Computed values

Within r2SCAN meta-GGA, BaGaSi5 (space group Pnma) is found to have a B$_{0}$ of 75 GPa.
Within r²SCAN+rVV10, quasi-harmonic to first order, K3Na3Bi2 (space group P-4m2) is found to have an average linear CTE at 300 K (r2SCAN) of 38.5 ×10⁻⁶ K⁻¹, a r2SCAN-calculated mean Grüneisen constant at 300 K of 1.59 and a r2SCAN thermal pressure coefficient at 300 K of 2.00 MPa/K.